Computed values

| compound | space group | functional | result |
|---|---|---|---|
| Sr2Pd3AuSnGe3 | Cm | r2SCAN meta-GGA | average distance between Pd and its 4 nearest neighbours 2.583 Å; average distance between Au and its 4 nearest neighbours 2.667 Å |
| Cu2O8Pd3 | Imm2 | DFT (PBEsol) | average distance between Pd and its 4 nearest neighbours 2.040 Å |